Computed values

Task: estimate the r²SCAN result for TaVH₂ (P2/m, monoclinic).
Answer: maximum phonon frequency ω_max at the Gamma point (no NAC) 1555 cm^-1, lowest optical phonon frequency 161 cm^-1 and H vibrational wavenumber (in phase with its own images) 1361 cm^-1